First-principles data

C9H11Cd2NO13 (010) (P-1, No. 2), outermost layer a half-occupied layer of H2O2, subsurface H / r2SCAN+rVV10 / surface energy per unit area 0.4 J/m²
Gd2Ni2In (Cmmm), (010) surface, ending in In over Gd and, on the other side, ending in Gd over Ni / r2SCAN meta-GGA / mean surface excess energy per unit area 1.19 J/m² / tensile surface stress averaged over both faces and all in-plane directions 0.7 N/m
GaVO4 (Cmcm, No. 63), vanadium on the Ga site / r2SCAN with HSE06 band edges / (2+/1+) level relative to the valence band maximum 1.21 eV / (2+/1+) level's depth below the conduction band minimum 3.55 eV / (1+/0) level relative to the valence band maximum 2.45 eV / (1+/0) level's depth below the conduction band minimum 2.31 eV / (0/1−) level relative to the valence band maximum 3.70 eV / (0/1−) level's depth below the conduction band minimum 1.06 eV
cubic Sc2O3, nearest-neighbor F_O–N_O pair / HSE06 hybrid DFT (remark: the host may rearrange around F_O–N_O(+5)) / E_bind ((F_O–N_O) (q = +5) formed from F_O (q = +1) + N_O (q = +4), positive means attraction) -0.97 eV
Hg2Cd (110) (I4/mmm, No. 139), outermost layer Hg2Cd, subsurface Hg2Cd / r2SCAN meta-GGA / surface energy per unit area 0.3 J/m²
Ba3Mg2As4 (010) (C2/m, No. 12), outermost layer Ba3Mg2As4, subsurface Ba3Mg2As4 / r2SCAN+rVV10 / surface energy per unit area 0.9 J/m²
GaRuSbO6 (100) (P42nm, No. 102), outermost layer 3 O, subsurface GaRuSb, from the bulk band edges / HSE06 hybrid DFT / electron affinity 5.8 eV
ZnRh2O4 spinel, F_O center / HSE06 hybrid DFT / (1+/0) level relative to the valence band maximum 2.26 eV / (1+/0) level's depth below the conduction band minimum 0.65 eV / (0/1−) level relative to the valence band maximum 2.76 eV / (0/1−) level's depth below the conduction band minimum 0.15 eV
Ba8Rh3S (R-3m, No. 166) / r2SCAN+rVV10 / Ba–Rh nearest-neighbor distance 3.02 angstrom / Ba–S nearest-neighbor distance 3.12 angstrom
ThNI (P4/nmm, No. 129) / HSE06 hybrid DFT / calculated bandgap in the monolayer limit 3.84 eV
Ta6MoIr (I4/mmm), (114) surface, ending in Ta6MoIr over Ta6MoIr / r2SCAN meta-GGA / electron work function 4.7 eV
Ag6GeO4(SO4) (I41/amd, No. 141), (001) surface plane, outermost layer a half-occupied layer of Ag, subsurface 2 O / r2SCAN meta-GGA / Δz of surface Ag (positive away from the slab center) -0.28 angstrom